Simulation summary

Formula  Symmetry  Functional  Remark  Result
rhombohedral BiAlO3  R3c  r2SCAN, for one domain at 0 K  -  size of the longitudinal piezoelectric coefficient d along c 17.7 pC/N
NbMoO2F6  C2  r2SCAN+U+rVV10  -  shear modulus 38 GPa; Young's modulus 90 GPa
Al$_4$Zn$_4$MgCaGe$_4$  P3m1  r²SCAN  -  resistivity at 300 K 21.7 μΩ cm
Zn(OH)$_2$·H$_2$O  P31c  r²SCAN  without LO-TO splitting  top optical phonon 3632 cm⁻¹